Calculations on Ca2Mg2Ag3Au5In4 (space group Cm) with r2SCAN yield a formation energy of -0.45 eV/atom.
With HSE06, we obtain for WRh$_3$ (space group P6$_3$/mmc) (remark: doubtful: it includes the strain energy of another functional's geometry) a formation energy of -0.35 eV/atom.
Calculations on ZnHg$_2$In$_3$P$_3$S$_3$ (space group Cm) with HSE06 yield a formation energy of -0.40 eV/atom.
Calculations on Li2PdI6 (space group P-31m) with mBEEF (remark: doubtful: it includes the strain energy of another functional's geometry) yield a formation energy of -0.80 eV/atom.
In the lab, RuO2 (P42/mnm) shows a formation enthalpy of -305 kJ/mol, or -1.054 eV/atom (tetragonal, 298 K). With WC, we obtain for ruthenium dioxide (space group P4$_2$/mnm) (remark: doubtful: it includes the strain energy of another functional's geometry) a formation energy of -1.11 eV/atom.
With r2SCAN, we obtain for RbKMn2F6 (space group I-42m) (remark: not the ground state; doubtful: it includes the strain energy of another functional's geometry) a formation energy of -3.02 eV/atom.
With SevenNet-l3i5 (machine-learned potential), we obtain for Sc$_2$InSi$_2$ (space group P4/mbm) a formation energy of -0.59 eV/atom.
Calculations on BaPtGaSnGe (space group Aem2) with PET-OMAD-S (machine-learned potential) yield a formation energy of -0.68 eV/atom.
Calculations on Zr$_4$WZn$_3$ (space group P4/mmm) with HSE06 (remark: doubtful: it includes the strain energy of another functional's geometry) yield a formation energy of -0.18 eV/atom.
With PET-MAD-S 1.6 (machine-learned potential), we obtain for Mg$_3$PtPd (space group Cmcm) a formation energy of -0.69 eV/atom.
Calculations on BaMg$_2$FeH$_8$ (space group P$\bar{3}$m1) with PET-OMat-S (machine-learned potential) yield a formation energy of -0.40 eV/atom.
Calculations on arsenopyrite-type rhodium diphosphide with HSE06 yield a formation energy of -0.86 eV/atom.
With HSE06, we obtain for Ca2Zn3 (space group Immm) (remark: doubtful: it includes the strain energy of another functional's geometry) a formation energy of -0.23 eV/atom.
With r²SCAN+D3(BJ), we obtain for Cd$_5$HgTe$_6$ (space group C2) (remark: doubtful: it includes the strain energy of another functional's geometry) a formation energy of -0.46 eV/atom.
With PBEsol, we obtain for Hf$_2$FeNi$_6$ (space group C2/m) a formation energy of -0.43 eV/atom.
With PBEsol, we obtain for Pd$_2$Co$_8$Ni (space group C2/m) a formation energy of 0.05 eV/atom.